Within transition-state theory on rev-vdW-DF2//r2SCAN+rVV10, the reaction [C6H5N]H* + HfCl4 → [C6H5N]HfCl3* + HCl at a full inhibitor layer of aniline (bound by aniline → C6H6N* + H*; 1.4 per nm²), less one molecule per cell, on dried a-SiO2 substrate with strained Si exposed at the surface and free OH at 1.4 groups/nm² (A = 1.45 nm², P = 10 Pa) (remark: not checked against measurements; an unconfirmed saddle; one patch of a glass that a learned potential made; the slab has a lower form; with estimated vibrations) is found to have a log10 of the rate constant of the reaction from the adsorbed state in s⁻¹ (250 °C) of -3.9.